At the DFT (r2SCAN) level, cubic VNa6H8 in Fm-3m shows a largest atomic moment of 1.84 μB, a magnetisation of 0.00 T and a lead of parallel spins over the best other order of -5 meV per magnetic atom.
According to DFT (r2SCAN), orthorhombic AlLa2Ge2 in Cmcm has a density of 5.91 g/cm³, an energy above competing phases of 24 meV/atom, a cohesive energy of 4.68 eV/atom and a states at Fermi level of 0.35 per eV per atom.
At the DFT (PBE) level, tetragonal RuSrSi3 in I4mm shows a computed band gap of 0.00 eV.
According to DFT (r2SCAN), Li4Mo3O11 in C2 has a density of 2.70 g/cm³, an energy above competing phases of 43 meV/atom and a cohesive energy of 5.25 eV/atom.